Simulation summary

According to TPSS, LiHNb$_{2}$O$_{6}$ [R3] (at 6 GPa) (remark: doubtful) has a mean electron effective mass of 1.47 electron masses.
At the r2SCAN level, MgLaYO4 [I4mm] (at 6 GPa) shows a volume of 12.3 Å³ per atom.
At the MACE-MPA-0 (machine-learned potential) level, HgPtO$_{3}$ [Cmcm] (at 4 GPa) shows a volume of 12.2 Å³ per atom.
At the SevenNet-0 (machine-learned potential) level, CSnO$_{4}$ [C2] (remark: without LO-TO splitting) shows a highest zone-center phonon frequency of 1196 cm⁻¹.
At the PET-OMat-S+D3(BJ) (machine-learned potential) level, YInGeSiO$_{7}$ [P1] (+2% biaxial strain in (001), no Poisson relaxation) shows an energy relative to the unstrained cell of 8.973 meV/atom and a mean in-plane stress, positive in tension of 5.262 GPa.
According to PBEsol0, ordered AlAs$_{0.75}$Sb$_{0.25}$ [Pmm2] has a calculated smallest direct gap of 2.259 eV.
According to PBEsol, a sheet of SnSb2Te4 (+2% biaxial strain in its plane) has an electron affinity of 4.58 eV.
According to r2SCAN, ordered Cd$_{0.4}$Zn$_{0.6}$S$_{0.8}$Se$_{0.2}$ [R3m] (at 1.5 GPa) has a change in volume of -2.107 %.